Simulation summary

PBE0-D3(BJ)//ωB97X-D3(BJ) predicts that the reactant complex of the gas-phase ligand exchange Mo(CH2CHCH2)Cp(CO)2 + AlCl3 → Mo(CH2CHCH2)Cl(CO)2 + AlCpCl2 (singlet) (remark: not checked against measurements) has an enthalpy at 298 K relative to the separated reactants of -107.1 kJ/mol.

CCSD(T)//ωB97X-D3(BJ) predicts that electron-impact dissociative attachment of GeF3Cl gas forming GeF2Cl and F⁻ (remark: not checked against measurements) has a thermochemical threshold energy at 0 K of 2.03 eV.

RPBE//rev-vdW-DF2 gives O atom transfer from adsorbed MoOCl3 to the Si-terminated Mo3Si(110) surface, leaving MoCl3* (remark: this method puts whole depositions too far uphill) a reaction energy (each species adsorbed separately) of -0.31 eV.

ωB97X-D3(BJ) gives the transition state (TS) of H2O(g) + cyclo[OSiH2OSiH2OSiH2](g) → HOSiH2OSiH2OSiH2OH(g) (singlet path; second reactant: a molecular model of a siloxane ring of three Si; surface modeled: silica) a magnitude of the imaginary frequency of 671 cm-1 and a total Hirshfeld charge on the first reactant's atoms of 0.02 e.

r²SCAN gives a Zn atom (bonded to 4 O; 3.95 Å from the defect) at an O vacancy holding two H (charge 0; as two H on metals; the missing O was bonded to 2 Ga and 1 Zn; nearest metals Ga at 1.8 Å, Zn at 2.0 Å, Zn at 2.5 Å, Zn at 2.6 Å and Zn at 3.5 Å) in Ga-Zn-O in the amorphous phase (Ga:Zn at. ratio 1:2) (remark: such values missed their lab check; a learned potential made the glass; includes a lasting rearrangement of the glass) a quadrupole coupling C_Q of ⁶⁷Zn of 19.4 MHz and a field-gradient asymmetry η of 0.53.

r2SCAN+rVV10 gives the band of the Hf-N stretch of N bonded to two C and Hf (mixed with the skeletal bend at N bonded to two C and Hf; rock of CH3 bonded to N; the 3rd highest in wavenumber of 3 such; one mode per cell) at the reacting site after the step O-H* + Hf(NEtMe)4 → O-Hf(NEtMe)3* + HNEtMe on OH-terminated amorphous SiO2 (4.1 OH nm⁻²) (1.5 nm² cell) (remark: one small patch, and a learned potential made the glass; the product may have lower forms) a mean length of the stretching bonds of 2.100 Å, a Cartesian force constant between the bond's two atoms (along the bond) of 13.0 eV/Å² and a share of the named motion in the band of 28 %.

r2SCAN-D4/SMD//B3LYP-D4 with no outer waters predicts that the aqueous conversion of [Ni(OH)3(H2O)3]⁻ (distorted octahedral, triplet) to [Ni(OH)3(H2O)]⁻ (tetrahedral, triplet) (balanced by liquid water) (remark: not checked against measurements) has a standard Gibbs energy change at 25 °C of 0.9 kJ/mol.

RPBE at r2SCAN's lattice gives Ge on Si's site next to O on C's site in 4H-SiC in P63mc (4H polytype, charge 0, C1 symmetry) a mean distance from O to 2 Si neighbours (for the defect's O) of 1.703 Å.

r2SCAN on HSE06 geometries predicts that the Al_Hf-F_i associate in baddeleyite-type hafnium oxide (charge -1, spin 1/2, about C1 symmetry, nucleus: F with 3 Hf at 2.12 to 2.66 Å and 3 O at 2.36 to 2.42 Å, part of the defect, 2.36 Å from the atom with the most spin) (remark: this charge is never the stable one) has a net spin on the atom (in its Voronoi cell) of 0.001 electrons.

HSE06-D3(BJ)//r2SCAN+rVV10 gives the reaction N-H* + WOCl4 → N-WOCl3* + HCl on amorphous Si3N4 with surface densities of 4.3 NH2 and 4.3 NH per nm² (1.16 nm² cell) (remark: r2SCAN+rVV10 missed its lab check on barriers; its edge-sharing tetrahedra may be unusually reactive; one patch of a glass that a learned potential made; the saddle may be that of another motion; the slab has a lower form) a transition-state energy (relative to the separated reactants) of -0.93 eV.

LAK on r2SCAN geometries predicts that a Ga atom (bonded to 5 O; 3.62 Å from the defect) at an O vacancy (charge +2; the missing O was bonded to 1 In and 3 Zn; nearest metals Zn at 2.4 Å, Zn at 2.4 Å, Zn at 2.4 Å, In at 2.6 Å and Zn at 3.1 Å) in amorphous In-Ga-Zn-O (In:Ga:Zn = 1:1:4) (remark: such values missed their lab check; a learned potential made the glass; includes a lasting rearrangement of the glass) has a quadrupole coupling C_Q of ⁷¹Ga of 20.1 MHz.

LAK on r2SCAN geometries predicts that an O atom (bonded to 2 In and 2 Zn; 3.98 Å from the defect) at an O vacancy holding one H (charge -1; as H on metal; the missing O was bonded to 3 In and 1 Ga; nearest metals Ga at 2.0 Å, In at 2.2 Å, In at 2.3 Å, In at 2.7 Å and In at 3.0 Å) in underdense amorphous InGaZnO4 of density 5.53 g/cm³ (remark: such values missed their lab check; a learned potential made the glass; metals trap two of the electrons, and in HSE06 such forms are almost never as stable as charge +1) has a quadrupole coupling C_Q of ¹⁷O of -3.25 MHz.

r2SCAN+rVV10 predicts that the (100) surface of non-polar orthorhombic (Pbcn) ZrO2 (with water at a chemical potential of -1.0 eV from a free molecule's energy at 0 K, lowest termination found) (remark: this method missed its lab check; the Pbcn crystal isn't quite a minimum) has a surface energy of 0.96 J/m².

scalar-relativistic PBE0 predicts that an isolated pair of neutral Nb and Ba atoms (lowest electronic state found, relative to the separate atoms) (remark: not checked against measurements) has an interaction energy (0.35 Å apart) of 8648.0 eV, an interaction energy (0.4 Å apart) of 5950.5 eV, an interaction energy (0.45 Å apart) of 4283.5 eV, an interaction energy (0.5 Å apart) of 3180.2 eV, an interaction energy (0.6 Å apart) of 1819.9 eV and an interaction energy (0.7 Å apart) of 1056.2 eV.

HSE06 on r2SCAN geometries predicts that an O atom (neighbours Ga at 1.83 Å (which has 3 O), Zn at 2.00 Å (5 O), Ga at 2.10 Å (5 O), Zn at 2.15 Å (5 O); 3.43 Å from the defect) at an O vacancy (charge +1; the missing O was bonded to 1 In, 1 Ga and 1 Zn; nearest metals Ga at 2.0 Å, Zn at 2.2 Å, In at 2.3 Å, In at 2.9 Å and Zn at 3.2 Å) in amorphous In-Ga-Zn-O (In:Ga:Zn = 2:1:3) (remark: a learned potential made the glass; this form is never the stable one in HSE06) has a net s spin on the atom (in its PAW sphere) of 0.002 electrons and a net p spin on the atom (in its PAW sphere) of 0.049 electrons.

GGA-PBEsol gives polar orthorhombic (Pca21) ZrO2 with Ge on 12.5% of the cation sites, with the dopants filling adjacent cation planes in turn, normal to the polar phase's a axis (stress-free, Zr28Ge4O64 cell, single domain, axis 1 the long one and 3 along the polarization as counted from fluorite) (remark: not checked against measurements) an elastic constant C11 of 323 GPa, an elastic constant C22 of 348 GPa, an elastic constant C33 of 353 GPa, an elastic constant C23 of 126 GPa, an elastic constant C13 of 105 GPa and an elastic constant C12 of 134 GPa.

HSE06 (partly with r2SCAN force constants) + T-matrix and Boltzmann transport predicts that the point defect C_P in cubic gallium phosphide (charge -1, no free-carrier scattering, 1e20 defects/cm³, 300 K, relaxation-time approximation) (remark: the same calculation in r2SCAN missed its lab check on dopants that give free carriers; the defect's scattering is probably a little low) has a phonon frequency (below which 50% of the heat is carried) of 1.9 THz and a phonon mean free path (below which 50% of the heat is carried) of 840 nm.

ωB97M-V//r2SCAN+rVV10 predicts that the reaction GeH3* → GeH* + H2(g) (elimination from an adsorbed fragment; the group's H leaves with one of its own H atoms) at two bonded surface atoms (Si-GeH3 and Si-H) on otherwise H-terminated Si(110) (1.25 nm² cell) (remark: not checked against measurements; a higher saddle may lie on the way; the saddle covers only part of the step; the surface rearranged as it relaxed) has an activation barrier of 1.85 eV and a reverse barrier (from the adsorbed products) of 0.49 eV.

r²SCAN gives the Zr_Al-H_i associate in alpha-alumina in R-3c (charge 0) a Bader charge of O (mean over 3 atoms 1.9 Å from the defect's centre) of -1.56 e, a Bader charge of Al (one atom 2.7 Å from the defect's centre) of 2.51 e, a Bader charge of O (mean over 3 atoms 2.7 Å from the defect's centre) of -1.67 e, a Bader charge of O (mean over 3 atoms 2.9 Å from the defect's centre) of -1.61 e, a Bader charge of Al (one atom 2.9 Å from the defect's centre) of 2.51 e and a Bader charge of Al (mean over 3 atoms 3.0 Å from the defect's centre) of 2.51 e.

scalar-relativistic r2SCAN gives a pair of neutral Ca and Pt atoms in vacuum (lowest electronic state found, relative to the separate atoms) (remark: not checked against measurements; lacks spin-orbit coupling, which matters here) an interaction energy (1.6 Å apart) of 4.379 eV, an interaction energy (1.8 Å apart) of -1.384 eV and an interaction energy (2 Å apart) of -3.578 eV.

ωB97X-D3(BJ) predicts that the transition state of the gas-phase oxidative addition Ru(C6H6) + HI → RuH(C6H6)I (triplet path) has a I-H distance (breaking bond) of 1.63 Å, a I-H Mayer bond order (breaking bond) of 0.90, a Ru-I distance (forming bond) of 2.67 Å, a Ru-I Mayer bond order (forming bond) of 0.51, a Ru-H distance (forming bond) of 2.60 Å and a Ru-H Mayer bond order (forming bond) of 0.08.

LDA on r2SCAN+rVV10 geometries gives an MFM capacitor at 0 V (ferroelectric: Pca21 Hf0.5Zr0.5O2 (001), both electrodes: Si-terminated CoSi2 (001)) (8 cation planes thick, ordered alloy, fluorite-type CoSi2 strained to fit the film, abrupt single-domain model, polarization counted from cubic fluorite, with 1 O removed for each outermost cation at its top interface, at the top electrode) (remark: the same calculation in r2SCAN+rVV10 missed its lab check; the electrode is strained by up to 5.1%; includes any change in the interface's bonding) a change in the electron barrier on polarization switching (pointing away from the electrode minus toward it) of 0.87 eV.

PBEsol ΔSCF on r2SCAN+rVV10 geometries gives an N atom (in H3N2; bonded to H and N, and to 2 Rh of the surface) of the adsorbed product of the step N2H4 → NHNH2* + H* (N2H4 dissociates at a bond to H) on bare Rh(111) (coverage 1.01 per nm²) (remark: the product may have lower forms) a core-level N 1s binding energy (from the Fermi level, calibrated to one measured line) of 399.45 eV.

r2SCAN+rVV10//rev-vdW-DF2 predicts that the reaction ZnI* + H* → Zn* + HI* on Cu(111) (remark: this method puts whole depositions too far uphill) has a reaction energy (each species adsorbed separately) of 1.71 eV.